Simulation summary

Task: estimate the r2SCAN+rVV10 result for Br4KSb (No. 15).
Answer: electrons per atom (filled shells, K 3p) 6.0, band centre from the valence band top (filled shells, K 3p) -12.59 eV, electrons per atom (filled shells, Sb 5s) 2.0, band centre from the valence band top (filled shells, Sb 5s) -7.46 eV, electrons per atom (filled shells, Sb 5p) 2.1 and electrons per atom (filled shells, Br 4p) 5.4

Q: What does r2SCAN+rVV10 give for Tl2CuI3 (Pnnm)?
A: The electrons per atom (filled shells, Tl 6s) is 1.9, the band centre from the valence band top (filled shells, Tl 6s) is -4.67 eV, the electrons per atom (filled shells, Tl 6p) is 1.0, the electrons per atom (filled shells, Cu 3d) is 9.8, the band centre from the valence band top (filled shells, Cu 3d) is -1.26 eV and the electrons per atom (filled shells, I 5p) is 5.3.